brownmillerite-type Sr₂In₂O₅, In-on-Sr antisite, optimal growth conditions for forming the defect by r2SCAN with HSE06 band edges => defect formation energy of the +1 charge state for E_F at the valence band edge -0.55 eV, defect formation energy of the 0 charge state for E_F at the valence band edge 1.73 eV, defect formation energy of the -1 charge state for E_F at the valence band edge 4.21 eV
Sr4BiI5 (C2/m), Te on I's site, site 4i at 0.33 0 0.15, in the growth that favours it most by r2SCAN+rVV10 with HSE06 band edges (remark: further charges may be stable) => defect formation energy of the 0 charge state for E_F at the valence band edge 1.11 eV, defect formation energy of the -1 charge state for E_F at the valence band edge 1.58 eV